Computed values

r²SCAN with semicore states gives an O atom (bonded to 1 In and 3 Zn at 1.94 to 2.15 Å) in amorphous In-Zn-O with In:Zn = 1:3 (no defects, quench #4) (remark: such values missed their lab check; a learned potential made the glass) a ¹⁷O quadrupole coupling C_Q (eQV_zz/h) of -2.46 MHz.

r2SCAN meta-GGA gives an O atom (bonded to 2 In, 1 Ga and 1 Zn; 2.82 Å from the defect) at an O vacancy holding one H (charge +1; as H on metal; the missing O was bonded to 1 In, 1 Ga and 2 Zn; nearest metals Zn at 2.0 Å, Zn at 2.0 Å, In at 2.5 Å, Ga at 2.9 Å and Ga at 3.2 Å) in amorphous In-Ga-Zn oxide (In:Ga:Zn = 3:1:2) (remark: such values missed their lab check; a learned potential made the glass; the sign means little, as η is near 1) a ¹⁷O quadrupole coupling C_Q (eQV_zz/h) of 3.41 MHz and a η_Q of 0.96.

HSE06 on r²SCAN geometries gives an O atom (bonded to 4 In; 2.94 Å from the defect) at an O vacancy holding one H (charge +1; as H on metal; the missing O was bonded to 1 In and 2 Zn; nearest metals Zn at 1.8 Å, In at 2.2 Å, Zn at 2.9 Å, Ga at 3.1 Å and Ga at 3.2 Å) in low-density a-InGaZnO4 (ρ = 5.24 g/cm³) (remark: such values missed their lab check; a learned potential made the glass) a ¹⁷O quadrupole coupling C_Q (eQV_zz/h) of 2.43 MHz.

r2SCAN meta-GGA gives an O atom (bonded to 1 In, 1 Ga and 1 Zn at 1.89 to 2.06 Å) in amorphous 1:1:2 indium-gallium-zinc oxide (no defects, quench #6) (remark: such values missed their lab check; a learned potential made the glass) a ¹⁷O quadrupole coupling C_Q (eQV_zz/h) of 3.57 MHz and a η_Q of 0.39.

HSE06 on r²SCAN geometries gives an O atom (bonded to 3 In and 1 Zn; 3.00 Å from the defect) at interstitial H (charge -1; as H on metal; nearest metals In at 1.9 Å, In at 2.0 Å, In at 2.8 Å, In at 3.1 Å and In at 3.4 Å) in amorphous In-Ga-Zn oxide (In:Ga:Zn = 2:2:1) (remark: such values missed their lab check; a learned potential made the glass; usually not the lowest form at this charge) a ¹⁷O quadrupole coupling C_Q (eQV_zz/h) of -2.93 MHz.

HSE06 on r²SCAN geometries gives an O atom (bonded to 1 Ga and 3 Zn at 1.87 to 2.08 Å) in amorphous 1:3:2 indium-gallium-zinc oxide (no defects, quench #3) (remark: such values missed their lab check; a learned potential made the glass) a ¹⁷O quadrupole coupling C_Q (eQV_zz/h) of 2.72 MHz.

HSE06 on r²SCAN geometries predicts that an O atom (bonded to 2 In and 2 Zn; 2.63 Å from the defect) at an O vacancy (charge 0; the missing O was bonded to 4 In; nearest metals In at 1.9 Å, In at 2.1 Å, In at 2.2 Å, In at 2.4 Å and Zn at 3.5 Å) in amorphous In-Zn-O with In:Zn = 1:1 (remark: such values missed their lab check; a learned potential made the glass; it may ionize in a larger cell) has a ¹⁷O quadrupole coupling C_Q (eQV_zz/h) of -2.74 MHz.

LAK on r²SCAN geometries gives an O atom (bonded to 2 In and 2 Ga at 1.94 to 2.41 Å) in amorphous In-Ga-O with In:Ga = 1:5 (no defects, quench #1) (remark: such values missed their lab check; a learned potential made the glass) a ¹⁷O quadrupole coupling C_Q (eQV_zz/h) of -1.40 MHz.

r2SCAN meta-GGA predicts that an O atom (bonded to 4 In at 2.15 to 2.22 Å) in amorphous In-Zn-O with In:Zn = 2:1 (no defects, quench #2) (remark: such values missed their lab check; a learned potential made the glass; the sign means little, as η is near 1) has a ¹⁷O quadrupole coupling C_Q (eQV_zz/h) of -1.94 MHz and a η_Q of 0.97.

HSE06 on r²SCAN geometries predicts that an O atom (bonded to 4 Ga at 1.93 to 2.16 Å) in amorphous 1:4:1 indium-gallium-zinc oxide (no defects, quench #2) (remark: such values missed their lab check; a learned potential made the glass) has a ¹⁷O quadrupole coupling C_Q (eQV_zz/h) of -2.96 MHz.

r2SCAN meta-GGA predicts that an O atom (bonded to 2 In and 1 Ga; 2.56 Å from the defect) at an O vacancy holding two H (charge +2; as one H on metal and a hydroxyl; the missing O was bonded to 1 In and 2 Ga; nearest metals Ga at 2.0 Å, In at 2.0 Å, Ga at 2.5 Å, Zn at 3.5 Å and Ga at 3.5 Å) in amorphous 2:3:1 indium-gallium-zinc oxide (remark: such values missed their lab check; a learned potential made the glass) has a ¹⁷O quadrupole coupling C_Q (eQV_zz/h) of 4.62 MHz and a η_Q of 0.42.

LAK on r²SCAN geometries gives an O atom (bonded to 2 In and 1 Zn; 2.89 Å from the defect) at an O vacancy holding one H (charge -1; as H on metal; the missing O was bonded to 2 Ga and 1 Zn; nearest metals Ga at 1.7 Å, Ga at 1.9 Å, Zn at 2.4 Å, Ga at 2.6 Å and Ga at 3.7 Å) in amorphous 2:1:1 indium-gallium-zinc oxide (remark: such values missed their lab check; a learned potential made the glass; the structure isn't a minimum in HSE06; metals trap two of the electrons, and in HSE06 such forms are almost never as stable as charge +1) a ¹⁷O quadrupole coupling C_Q (eQV_zz/h) of 4.49 MHz.

r2SCAN meta-GGA predicts that an O atom (bonded to 3 In; to 3 In and 1 Ga without the defect; 1.90 Å from the defect) at an O vacancy (charge +2; the missing O was bonded to 4 In; nearest metals In at 2.1 Å, In at 2.3 Å, In at 2.7 Å, In at 2.9 Å and In at 3.2 Å) in amorphous 10:1:1 indium-gallium-zinc oxide (remark: such values missed their lab check; a learned potential made the glass) has a ¹⁷O quadrupole coupling C_Q (eQV_zz/h) of -3.16 MHz and a η_Q of 0.40.

LAK on r²SCAN geometries predicts that an O atom (bonded to 1 In and 2 Ga; 2.74 Å from the defect) at interstitial H (charge -1; as a hydroxyl; nearest metals Ga at 2.4 Å, Zn at 2.5 Å, Zn at 2.5 Å, In at 2.6 Å and Ga at 2.8 Å) in amorphous 1:2:1 indium-gallium-zinc oxide (remark: such values missed their lab check; a learned potential made the glass; metals trap two of the electrons, and in HSE06 such forms are almost never as stable as charge +1) has a ¹⁷O quadrupole coupling C_Q (eQV_zz/h) of 4.31 MHz.

LAK on r²SCAN geometries predicts that an O atom (bonded to 1 In, 1 Ga and 1 Zn; 1.77 Å from the defect) at interstitial H (charge +1; as a hydroxyl; nearest metals Zn at 2.4 Å, In at 2.5 Å, Ga at 2.5 Å, Ga at 2.5 Å and Zn at 2.6 Å) in amorphous 2:1:2 indium-gallium-zinc oxide (remark: such values missed their lab check; a learned potential made the glass; the sign means little, as η is near 1) has a ¹⁷O quadrupole coupling C_Q (eQV_zz/h) of -1.76 MHz.

HSE06 on r²SCAN geometries predicts that an O atom (bonded to 3 Ga; to 1 In and 3 Ga without the defect; 3.55 Å from the defect) at an O vacancy (charge +2; the missing O was bonded to 1 In and 2 Ga; nearest metals Ga at 1.7 Å, Ga at 1.9 Å, In at 2.2 Å, In at 3.2 Å and Ga at 3.5 Å) in amorphous In-Ga-O with In:Ga = 1:2 (remark: such values missed their lab check; a learned potential made the glass) has a ¹⁷O quadrupole coupling C_Q (eQV_zz/h) of 5.07 MHz.

r2SCAN meta-GGA predicts that an O atom (bonded to 2 In and 1 Zn at 1.89 to 2.03 Å) in amorphous 5:1:6 indium-gallium-zinc oxide (no defects, quench #3) (remark: such values missed their lab check; a learned potential made the glass) has a ¹⁷O quadrupole coupling C_Q (eQV_zz/h) of 5.46 MHz and a η_Q of 0.04.

r2SCAN meta-GGA predicts that an O atom (bonded to 1 In and 2 Ga; 2.91 Å from the defect) at an O vacancy (charge +2; the missing O was bonded to 2 In and 2 Zn; nearest metals Zn at 2.3 Å, In at 2.5 Å, Zn at 2.6 Å, In at 3.1 Å and In at 3.3 Å) in amorphous 4:2:3 indium-gallium-zinc oxide (remark: such values missed their lab check; a learned potential made the glass) has a ¹⁷O quadrupole coupling C_Q (eQV_zz/h) of 6.62 MHz and a η_Q of 0.39.

HSE06 on r²SCAN geometries predicts that an O atom (bonded to 2 In, 1 Ga and 1 Zn; 3.93 Å from the defect) at an O vacancy holding two H (charge 0; as two H on metals; the missing O was bonded to 1 In and 3 Zn; nearest metals Zn at 1.9 Å, Zn at 2.1 Å, Zn at 2.3 Å, In at 2.6 Å and Zn at 3.1 Å) in amorphous 1:1:4 indium-gallium-zinc oxide (remark: such values missed their lab check; a learned potential made the glass) has a ¹⁷O quadrupole coupling C_Q (eQV_zz/h) of 3.93 MHz.

r2SCAN meta-GGA predicts that an O atom (bonded to 3 In at 2.09 to 2.15 Å) (the lower in coupling of 2 such) in amorphous In2O3 (defect-free, quenched sample 2) (remark: such values missed their lab check; a learned potential made the glass) has a ¹⁷O quadrupole coupling C_Q (eQV_zz/h) of 3.77 MHz and a η_Q of 0.79.

r2SCAN meta-GGA predicts that an O atom (bonded to 3 In and 1 Ga at 2.10 to 2.27 Å) in amorphous In-Ga-O with In:Ga = 3:1 (no defects, quench #1) (remark: such values missed their lab check; a learned potential made the glass) has a ¹⁷O quadrupole coupling C_Q (eQV_zz/h) of 2.06 MHz and a η_Q of 0.85.

LAK on r²SCAN geometries predicts that an O atom (bonded to 2 Ga and 2 Zn at 1.87 to 2.09 Å) in amorphous Ga-Zn oxide (Ga:Zn = 2:1) (defect-free, quenched sample 2) (remark: such values missed their lab check; a learned potential made the glass) has a ¹⁷O quadrupole coupling C_Q (eQV_zz/h) of 3.37 MHz.

LAK on r²SCAN geometries predicts that an O atom (bonded to 1 Ga and 3 Zn at 1.86 to 2.38 Å) in amorphous Ga-Zn oxide (Ga:Zn = 1:5) (defect-free, quenched sample 2) (remark: such values missed their lab check; a learned potential made the glass) has a ¹⁷O quadrupole coupling C_Q (eQV_zz/h) of 4.01 MHz.

LAK on r²SCAN geometries gives an O atom (bonded to 2 In and 1 Ga at 1.82 to 2.12 Å) (the lower in coupling of 2 such) in amorphous In-Ga-Zn oxide (In:Ga:Zn = 3:2:1) (defect-free, quenched sample 1) (remark: such values missed their lab check; a learned potential made the glass) a ¹⁷O quadrupole coupling C_Q (eQV_zz/h) of 4.96 MHz.

HSE06 on r²SCAN geometries predicts that an O atom (bonded to 1 In and 2 Ga; 3.56 Å from the defect) at an O vacancy (charge 0; the missing O was bonded to 4 In; nearest metals In at 1.7 Å, In at 2.1 Å, In at 2.5 Å, In at 2.6 Å and Ga at 3.8 Å) in amorphous In-Ga-O with In:Ga = 1:1 (remark: such values missed their lab check; a learned potential made the glass; includes a lasting rearrangement of the glass) has a ¹⁷O quadrupole coupling C_Q (eQV_zz/h) of 4.12 MHz.

LAK on r²SCAN geometries gives an O atom (bonded to 3 Ga; 2.90 Å from the defect) at interstitial H (charge +1; as a hydroxyl; nearest metals Ga at 2.5 Å, Zn at 2.6 Å, Ga at 2.8 Å, Ga at 3.4 Å and Zn at 3.5 Å) in amorphous Ga-Zn-O with Ga:Zn = 5:1 (remark: such values missed their lab check; a learned potential made the glass; includes a lasting rearrangement of the glass) a ¹⁷O quadrupole coupling C_Q (eQV_zz/h) of 6.05 MHz.

r2SCAN meta-GGA gives an O atom (bonded to 2 In and 2 Zn; 2.83 Å from the defect) at an O vacancy (charge 0; the missing O was bonded to 3 In and 1 Ga; nearest metals In at 2.0 Å, In at 2.1 Å, In at 2.3 Å, Ga at 2.6 Å and In at 3.5 Å) in amorphous 5:1:3 indium-gallium-zinc oxide (remark: such values missed their lab check; a learned potential made the glass; it may ionize in a larger cell) a ¹⁷O quadrupole coupling C_Q (eQV_zz/h) of 1.81 MHz and a η_Q of 0.40.